Simulation summary

gas-phase reaction Nb(iBu)F4 → NbF4 + iBu; a collision-limit estimate on PBE0-D3(BJ) (remark: not checked against measurements); log10 of an upper bound on the high-pressure rate constant in s⁻¹ at 200 °C: -4.0; log10 of an upper bound on the high-pressure rate constant in s⁻¹ at 300 °C: 0.2; log10 of an upper bound on the high-pressure rate constant in s⁻¹ at 400 °C: 3.1
interstitial H in amorphous In-Ga-Zn oxide (In:Ga:Zn = 2:1:2), 161-atom sample no. 5; r2SCAN (remark: a learned potential made the glass; not checked against measurements; the RPA puts such levels lower in energy); E_CBM − ε(+1/-1) for the lowest-energy site at each q (hydride only at q = -1): -1.19 eV
intermetallic Lu5Pt3 in P63/mcm, r2SCAN-relaxed structure; HSE06 + Boltzmann transport with a constant mean free path (remark: not checked against measurements); orbital MR (B ⊥ I, Bλ = 100 T nm, three-axis average): 2.7 %; orbital MR (B ⊥ I, Bλ = 1000 T nm, three-axis average): 67 %; three-axis-averaged longitudinal orbital magnetoresistance at Bλ = 100 T·nm: 1.2 %; three-axis-averaged longitudinal orbital magnetoresistance at Bλ = 1000 T·nm: 26 %
4H-SiC in P63mc, point defect Cr_Si, 4H polytype, charge -1, spin 3/2, on the quasi-cubic site of Si, about Cs symmetry, nucleus: Cr with 4 C at 2.00 to 2.03 Å, part of the defect and with the most spin; DD-PBE0 on HSE06 geometries (remark: not checked against measurements); chromium-53 nuclear quadrupole coupling constant (NQCC): 29.6 MHz
clean Ru(0001), surface Ru atom (bonded to 9 Ru, and to N of the adsorbate; level with the adsorbate-free surface's top heavy atom) beside intact adsorbed imidazole, at a coverage of 0.99/nm²; r2SCAN+rVV10; min. Ru-Ru bond distance: 2.57 Å; d_max(Ru–Ru): 2.77 Å; d(Ru–N_ads): 2.15 Å
O vacancy with added H near the interface of SiO2 on 4H-SiC(11-20), 0.6 Å into the a-SiO2 from interface 1; HSE06 (remark: one site in one model; one charge is only metastable; the passivant doesn't stay bonded at the defect; this method missed its lab check); Fermi level above the 4H-SiC VBM at which charge states +3 and +2 have equal formation energy: -0.56 eV; Fermi level above the 4H-SiC VBM at which charge states +3 and +1 have equal formation energy: -0.67 eV; Fermi level above the 4H-SiC VBM at which charge states +2 and +1 have equal formation energy: -0.77 eV
w-GaN:Sc with Sc at 16.7% of cation sites, Ga40Sc8N48 SQS (one configuration), (0001) film strained biaxially by 0%, homogeneous +P to -P or reverse switching through the layered hexagonal structure; LDA; Ps along c (ΔP/2): 128.5 μC/cm2
elementary step CHOH* + * → HCO* + H* on Al3Ta(110) with Al termination; harmonic transition-state theory on RPBE//rev-vdW-DF2; log10 of the forward rate constant in s⁻¹ at 200 °C: 6.1; log10 of the forward rate constant in s⁻¹ at 300 °C: 7.3; log10 of the forward rate constant in s⁻¹ at 400 °C: 8.2
rutile TiO2 with 2 Ti replaced by Ga and 1 by W in a supercell of 8 formula units, lowest arrangement found, stress-free, space group C2/m, the ideal rutile cell's axes a ≤ b, single domain at 0 K and fixed strain; LDA (remark: the same calculation in r2SCAN+rVV10 missed its lab check; a very soft mode makes the permittivity uncertain along one axis; functionals disagree over twofold along one direction; functionals disagree on whether it's polar; its symmetry isn't settled; undoped rutile TiO2 comes out much too soft); smallest principal static dielectric constant εs,min: 66.0; principal static dielectric constant ε2 (ε1 ≤ ε2 ≤ ε3): 208; lower bound on the highest principal static permittivity: 500
amorphous HfO2 surface with an OH density of 6.7 nm⁻², reaction Ru(tmm)(CO)3 → Ru(tmm)(CO)2* + CO (Ru(tmm)(CO)3 = tricarbonyl(trimethylenemethane)ruthenium) at a full inhibitor layer of butanethiol (bound by BuSH + OH* → C4H9S* + H2O; 3.3 per nm²), surface cell area 1.19 nm², p = 10 Pa; transition-state theory on r2SCAN+rVV10 (remark: not checked against measurements; a structure isn't fully relaxed; from a constrained structure, not a true saddle; one patch of a glass that a learned potential made; the final products' energy is unknown; with estimated vibrations); log10 of the net rate per site in s⁻¹ at 150 °C, for this reaction in the absence of competing ones: -38.5; log10 of the net rate per site in s⁻¹ at 250 °C, for this reaction in the absence of competing ones: -31.3; log10 of the net rate per site in s⁻¹ at 350 °C, for this reaction in the absence of competing ones: -26.3
α-cristobalite SiO2(101) with 4.9 single silanols per nm², band of the rock of CH2 bonded to C and N (mixed with the rock of CH3 bonded to C; rock of CH3 bonded to N; the higher in wavenumber of 2 such; one mode per cell) at the reacting site after the step O-H* + Hf(NEtMe)4 → O-Hf(NEtMe)3* + HNEtMe, 1.6 nm² cell; rev-vdW-DF2 (remark: such values missed their lab check in r2SCAN+rVV10; the product may have lower forms); harmonic vibrational frequency: 1127 cm⁻¹
β-Si3N4 in P63/m, Cr on Si's site, charge -2, spin 2, about Cs symmetry, nucleus: Si with 4 N at 1.64 to 1.76 Å, 2.93 Å from the atom with the most spin, mean of 2 alike; HSE06 (remark: the isotropic part lacks core polarization); eigenvalue of A(²⁹Si) closest to zero: -5.21 MHz; ²⁹Si principal hyperfine coupling constant (intermediate in magnitude): -6.08 MHz; ²⁹Si HF tensor principal value Aii (largest in magnitude): -7.13 MHz
gas-phase dissociative ionization e⁻ + SiI(OMe) → Si(OMe) + I⁺ + 2 e⁻; PBE0-D3(BJ)//ωB97X-D3(BJ) (remark: not checked against measurements); thermodynamic threshold (T = 0 K): 13.55 eV
aqueous cleavage of the Si-Si bond of Si(OSiH3)(SiH3)2-SiH3 (a cluster model of silicon under its native oxide) by F⁻, 3 additional explicit water molecules, 1 M etchant, associative mechanism; ωB97M-V/SMD//B3LYP-D4 (remark: this method missed its lab check; no saddle was found, so a constrained structure stands in for it); relative Gibbs energy of TS2 (Si-Si cleavage, 25 °C, separated reactants = 0): 65.8 kJ mol⁻¹
hexagonal GaN, Sn_Ga–V_Ga pair, charge -1, spin 1/2, about C1 symmetry, nucleus: Ga with 4 N at 1.92 to 1.96 Å, 1.92 Å from the atom with the most spin, the higher in isotropic coupling's size of 2 such; PBEsol on HSE06 geometries (remark: the isotropic part lacks core polarization); isotropic hf interaction constant a of ⁶⁹Ga: -80.6 MHz; b(⁶⁹Ga) (axial hf term, A∥ = a + 2b): 1.18 MHz
interface-adjacent H interstitial in the Al2O3/Al0.25Ga0.75N(0001) heterostructure, amorphous Al2O3 side of interface 1, 5.0 Å in, Al0.25Ga0.75N Ga face (0001), bonds to 1 O when q = +1, to 2 Al when q = -1; HSE06 (remark: one site in one model; a metastable level; the H stays a proton, with its electrons on the stack's own atoms; its depth differs with its charge; this method missed its lab check; includes rebonding); total mass-weighted displacement, 0/-1: 7.9 amu^½ Å
non-crystalline ZrSiO4, one He atom; rev-vdW-DF2 on r2SCAN+rVV10 geometries (remark: the same calculation in r2SCAN+rVV10 missed its lab check on average over such films; a learned potential made the glass); median permeation barrier over 5 cells (highest point on the lowest-barrier path through the glass, relative to the free gas): 0.77 eV; diffusion energy barrier ΔE_diff (top of the easiest pathway through the glass, with the lowest-energy site as zero), median value for 5 cells: 0.75 eV
hafnium zirconium oxide HfZrO4 in Pc, point defect V_O, at an O site coordinated by 2 Hf and 1 Zr (mean distance 2.11 Å), magnetic moment 0 μB in charge state +2 and 1 μB in charge state +1; DD-r2SCAN (remark: such values missed their lab check); relaxation energy in charge state +2, from the equilibrium geometry of charge state +1: 1.21 eV; S (q = +2, from the q = +1 geometry): 39; effective phonon frequency ħΩ for charge state +2 in the +2/+1 configuration coordinate diagram: 26 meV; relaxation energy in charge state +1, from the equilibrium geometry of charge state +2: 1.21 eV; S (q = +1, from the q = +2 geometry): 39; effective phonon frequency ħΩ for charge state +1 in the +2/+1 configuration coordinate diagram: 26 meV
iridium interstitial in amorphous Ru37Ta37N26, initially placed in the largest voids and relaxed, averaged over sites; r2SCAN (remark: not checked against measurements; a learned potential made the glass); solution energy with respect to elemental bulk Ir: 1.04 eV
AlF3 adsorbed on Mo(111); rev-vdW-DF2 (remark: this method missed its lab check on binding energies); free energy of adsorption with harmonic vibrational contributions at 200 °C and 10 Pa: -1.94 eV; free energy of adsorption with harmonic vibrational contributions at 300 °C and 10 Pa: -1.68 eV; free energy of adsorption with harmonic vibrational contributions at 400 °C and 10 Pa: -1.43 eV
the gas-phase reaction AgCl(PH3) → AgCl + PH3; PBE0-D3(BJ) (remark: not checked against measurements); bond dissociation enthalpy at 298 K: 134.6 kJ mol⁻¹; ΔrS(298 K, 1 bar): 140 J/(mol K)
monoclinic Ga2O3, V_O–V_O pair, O sites: CN = 3 to Ga, d_avg = 1.91 Å, and CN = 3 to Ga, d_avg = 1.87 Å, M = 1 μB (q = +1), 0 μB (q = 0), metastable at q = 0; HSE06 (remark: one charge is never the lowest (negative U); the host also self-traps holes; from an extrapolated curve; such barriers missed their lab check, and real ones can be far lower); classical hole capture barrier at charge 0 from the configuration coordinate diagram: 1.57 eV
(0001) facet of wurtzite-type ZnO bearing 5.6 bridging hydroxyl (OH) groups per square nanometer, MoO2Cl2 adsorbed, simulation cell cross-section 1.08 nm²; optB88-vdW//r2SCAN+rVV10 (remark: not checked against measurements; includes a rearrangement of the surface; the polar slab has an unscreened field); non-dissociative adsorption energy (negative if bound): -3.34 eV
SiCl4 on Si-terminated RhSi(011) (MnP prototype, axes b < a < c); rev-vdW-DF2; ΔE_ZPE,ads: 0.02 eV; sum of net atomic Bader charges over the adsorbate: -0.04 e; work function change upon adsorption at one adsorbate per 1.58 nm²: -0.11 eV; largest harmonic frequency of the adsorbed species: 590 cm⁻¹